Simulation summary

rev-vdW-DF2 run on dissociation of adsorbed H2O into adsorbed OH and H on F-precovered Mo(110) (10.7 F atoms per nm²), 1.12 nm² surface supercell (remark: this method missed its lab check on clean surfaces' barriers; the layer has a lower arrangement that the search missed; the barrier may be too high, as the path starts above the reactants' lowest state; any barrier to entering the layer is left out) finished: transition-state energy relative to the gas-phase reactant = -0.06 eV
RPBE//rev-vdW-DF2 run on the reaction NH3* → NH2* + H* on Ir(111) precovered with 13.6 F per nm², 1.03 nm² cell (remark: any barrier to entering the layer is left out) finished: transition-state energy relative to the gas-phase reactant = 0.16 eV
RPBE//rev-vdW-DF2 run on CH3OH(ads) → CH2OH(ads) + H(ads) on Ru(10-15) at a PhEt precoverage of 1.8 nm⁻², 1.69 nm² cell, PhEt: ethylbenzene (remark: any barrier to entering the layer is left out) finished: transition-state energy relative to the gas-phase reactant = 0.83 eV
rev-vdW-DF2 run on the reaction HCl* → Cl* + H* on Rh(111) precovered with 6.0 N per nm², 1.01 nm² cell (remark: this method missed its lab check on clean surfaces' barriers; the layer has a lower arrangement that the search missed; the layer rearranges into a lower form than its reference; any barrier to entering the layer is left out) finished: transition-state energy relative to the gas-phase reactant = -0.47 eV
RPBE//rev-vdW-DF2 run on decomposition of SiCl3N(CH3)2* into SiCl2N(CH3)2* and Cl* over Si/Ti-terminated TiSi2(131) in the C54 phase (lattice constants ordered a < b < c) finished: transition-state energy relative to the gas-phase reactant = 0.58 eV
RPBE//rev-vdW-DF2 run on reaction SiH3OCH(CH2N(CH3)2)(CH3)* → SiH2OCH(CH2N(CH3)2)(CH3)* + H* on Ni/Si-terminated NiSi(010) (axes b < a < c) (remark: it probably has a faster way to split) finished: transition-state energy relative to the gas-phase reactant = 0.36 eV
RPBE//rev-vdW-DF2 run on splitting of surface-bound SiCl3OC(CH3)(CHC(CH3)(O)) into surface-bound acac and SiCl3 fragments on the RuSi(110) slab (structure type CsCl) terminated by Ru and Si, acac: acetylacetonate (remark: DFT didn't follow the whole path) finished: transition-state energy relative to the gas-phase reactant = 1.95 eV
RPBE//rev-vdW-DF2 run on dissociation of adsorbed SiF3N(CH3)2 into adsorbed N(CH3)2 and SiF3 on the Si-terminated (112) surface of tetragonal MoSi2 finished: transition-state energy relative to the gas-phase reactant = 0.98 eV
rev-vdW-DF2 run on *SiH2I2 → *SiH2I + *I over Cu(111) (remark: this method missed its lab check; it probably has a faster way to split) finished: transition-state energy relative to the gas-phase reactant = -2.08 eV
RPBE//rev-vdW-DF2 run on SiCl2F2* → SiCl2F* + F* on the Si-terminated Mo5Si3(110) surface finished: transition-state energy relative to the gas-phase reactant = 1.37 eV
optB88-vdW//rev-vdW-DF2 run on bond cleavage in adsorbed SiI3N(C(CH3)(NCH(CH3)2))(CH(CH3)2) yielding the adsorbates iPr-amd and SiI3 on silicon-terminated NiSi2(111), iPr-amd: N,N'-diisopropylacetamidinate (remark: the same calculation in rev-vdW-DF2 missed its lab check) finished: transition-state energy relative to the gas-phase reactant = 1.01 eV
r2SCAN+rVV10//rev-vdW-DF2 run on loss of one F atom from adsorbed AlF2I to the Al/Co-terminated CoAl(110) surface, leaving AlFI* and F* (remark: the same calculation in rev-vdW-DF2 missed its lab check; the slab's lower magnetic state isn't used) finished: transition-state energy relative to the gas-phase reactant = -1.56 eV
optB88-vdW//rev-vdW-DF2 run on the reaction SiCl2F2* → SiClF2* + Cl* on Co/Si-terminated CoSi(100) (remark: the same calculation in rev-vdW-DF2 missed its lab check; DFT didn't follow the whole path) finished: transition-state energy relative to the gas-phase reactant = -0.23 eV
r2SCAN+rVV10//rev-vdW-DF2 run on reaction AlH2(Cp)* → AlH2* + (Cp)* on Al-terminated γ-TiAl(110) (remark: the same calculation in rev-vdW-DF2 missed its lab check; the slab's lower magnetic state isn't used) finished: transition-state energy relative to the gas-phase reactant = -1.65 eV